[band alignment (HSE06, as a correction to r2SCAN)] ZnInAlO4 (Cmcm, orthorhombic), (110) face: barrier for electrons from GaN by HSE06 = -0.55 eV, barrier for holes from GaN by HSE06 = 0.70 eV, limiting barrier from GaN by HSE06 at the most stable face = -0.55 eV
[band alignment (HSE06, as a correction to r2SCAN)] Sr2HfSiO6 (Fm-3m, cubic), (100) face (remark: from the mean of two faces 2.3 eV apart; about 0.9 eV less on a face of like energy): barrier for electrons from GaN by HSE06 = 3.53 eV
[band alignment (HSE06, as a correction to r2SCAN)] Sr5LaAlHf3Ge2O18 (Cm), (010) surface, against: GaN (remark: a learned potential puts a cut that couldn't be used 0.20 J/m² lower): barrier for electrons from GaN by HSE06 = 2.16 eV, barrier for holes from GaN by HSE06 = 1.05 eV, limiting barrier from GaN by HSE06 at the most stable face = 1.05 eV
[band alignment (HSE06, as a correction to r2SCAN+rVV10)] LiTlBa2Mg4W2O8(PO4)4 (C2, monoclinic), (001) face, against: GaN: barrier for electrons from GaN by HSE06 = -3.36 eV, barrier for holes from GaN by HSE06 = 4.16 eV, limiting barrier from GaN by HSE06 = -3.36 eV